Calculated properties

In the lab, ZnSiAs2 (I-42d) shows a band gap of 1.7 eV (chalcopyrite, 298 K). When chalcopyrite ZnSiAs2 (space group I-42d) is calculated with HSE06, with r2SCAN's spin-orbit correction, the calculated band gap E_g in the photovoltaic cell is 1.64 eV. We ran r²SCAN on a (010)-oriented surface of W3NiB3 (space group Cmcm) (without spin polarization) and found that its specific surface energy is 3.54 J m⁻². We ran r²SCAN on a (110)-oriented surface of ZnInAlO4 (space group Cmcm) and found that its IP is 6.40 eV. When BaZnOS (barium zinc oxysulfide) (space group Cmcm) is calculated with GLLB-SC, the calculated difference between the direct and fundamental band gaps (GLLB-SC) is 0.00 eV. We ran r2SCAN+U on In3VO6 (space group Ia-3) and found that its formation energy is -2.05 eV atom⁻¹. When a (001)-oriented surface of ZrNiSi2 (space group Cmcm) (without spin polarization) is calculated with r²SCAN, the work function Φ is 4.44 eV. We ran HSE06 on RbIn5S8 (space group C2/m) and found that its formation energy is -0.79 eV atom⁻¹. When the (100) surface of Sr2CrSbO6 (space group C2/m) is calculated with r2SCAN+U, the specific surface energy is 1.42 J m⁻². We ran r²SCAN on CoNi4 (space group I4/mmm) and found that its V/N is 10.5 Å³ per atom. We ran r²SCAN on KGa3 (space group I-4m2) and found that its formation energy is -0.23 eV atom⁻¹. When KScSiO4 (space group Pnma) is calculated with a fit to the RPA's screening (on r2SCAN's bands), the range-separation parameter is 1.41 Å⁻¹. We ran r²SCAN on NaSm2Rh2 (space group Immm) (remark: 4f moments left out) and found that its net spin moment is 0.00 μB/atom. When MnRuAs4 (space group P2/m) is calculated with r²SCAN, the formation energy is -0.33 eV atom⁻¹. When Y2SiSe (space group I41/amd) is calculated with r2SCAN+rVV10, the shear modulus G is 51 GPa and the Young's modulus E is 126 GPa. We ran r²SCAN on Li2GeN2 (space group P21/c) and found that its shear modulus G is 47 GPa and its Young's modulus E is 120 GPa. In experiments on Mn4N (Pm-3m), the density is 6.76 g/cm³ (X-ray). When antiperovskite tetramanganese nitride (space group Pm-3m) is calculated with r²SCAN, the calculated density is 6.19 g cm⁻³, the E_compound − E_competing phases is -17 meV atom⁻¹, the cohesive energy of the solid is 3.85 eV atom⁻¹ and the DOS(E_F) is 0.44 per eV per atom.